Calculated properties

- interstitial H in amorphous InGaZnO4 of low density (4.75 g/cm³), 168-atom sample no. 2, Fermi level at the conduction band minimum, against ½H2: HISS (remark: a learned potential made the glass; not checked against measurements; includes a lasting rearrangement of the glass) formation energy at the most stable site (charge -1, as a hydroxyl beside two trapped electrons) -0.77 eV
- hydrogen interstitial defect in amorphous In-Ga-Zn oxide of metal composition In:Ga:Zn = 3:1:1, 168-atom sample no. 3, Fermi level at the conduction band minimum, against ½H2: HISS (remark: a learned potential made the glass; not checked against measurements) formation energy at the most stable site (charge +1) -1.11 eV, formation energy at the most stable site (charge -1, counting only the hydride at -1) 0.82 eV